DFT results

wurtzite aluminium nitride (P6<sub>3</sub>mc), magnesium-on-aluminum substitution paired with a zinc-on-aluminum substitution (MgAl–ZnAl), charge 0, spin 1, about Cs symmetry, nucleus: Al with 4 N at 1.88 to 1.93 Å, 4.94 Å from the atom with the most spin | PBEsol on HSE06 geometries (remark: the isotropic part lacks core polarization) | isotropic ²⁷Al hyperfine coupling a: -5.74 MHz | axial ²⁷Al hyperfine coupling b (A∥ = a + 2b): 0.53 MHz
sapphire (aluminum(III) oxide), carbon-on-oxygen substitution paired with an yttrium-on-aluminum substitution (CO–YAl), charge +3, spin 1/2, about C1 symmetry, nucleus: Al with 5 O at 1.83 to 1.99 Å and 1 C at 2.19 Å, 2.19 Å from the atom with the most spin | r2SCAN on HSE06 geometries (remark: the isotropic part lacks core polarization) | isotropic ²⁷Al hyperfine coupling a: 3.19 MHz | axial ²⁷Al hyperfine coupling b (A∥ = a + 2b): 4.48 MHz